DFT results

Crystal, Symmetry, Theory, Mean interband ε2 from 800 to 2500 nm
titanium molybdenum silicide (Ti8MoSi2), #12, DFT (r2SCAN), 45
Y2Rh3IrGe4, P-4m2, DFT (r2SCAN), 29
Heusler AlCu2Hf, #225, DFT (r2SCAN), 9.4
intermetallic HfPd6Cu2, #12, DFT (r2SCAN), 46
palladium rhodium antimonide (Pd2RhSb), #123, DFT (r2SCAN), 45
intermetallic ZrGaAl, #62, DFT (r2SCAN), 37
Y2PtSi2, P4/mbm, DFT (r2SCAN), 16
yttrium tungsten carbide (Y2WC2), #136, DFT (r2SCAN), 24
Mo6S8Sb, #148, DFT (r2SCAN), 21
potassium platinum protactinium oxide (K2PtPaO6), #225, DFT (r2SCAN), 0.49
intermetallic ZrBi2, #12, r2SCAN+rVV10, 39
intermetallic Ca4Ga3Sn, #25, DFT (r2SCAN), 17
strontium rhodium aluminum silicide (SrRhAl4Si2), #123, DFT (r2SCAN), 25
intermetallic LaPtAuSn2, #11, DFT (r2SCAN), 21
Mg2Ni3Sn3, P63/mcm, DFT (r2SCAN), 38
intermetallic Pd5Zn2In, #55, DFT (r2SCAN), 39
TiNb3Ga2, Cmmm, DFT (r2SCAN), 48
NiSi, C2/m, DFT (r2SCAN), 13
scandium molybdenum boride (ScMoB2), #38, DFT (r2SCAN), 8.6
intermetallic PtAg5Au4, #123, DFT (r2SCAN), 25
NbCoNiRh, Pmmm, DFT (r2SCAN), 31
intermetallic Y4HfPd15, #123, DFT (r2SCAN), 6.9
intermetallic RhPt3Cu2, #123, DFT (r2SCAN), 62
titanium nitride (Ti5N2), #15, DFT (r2SCAN), 40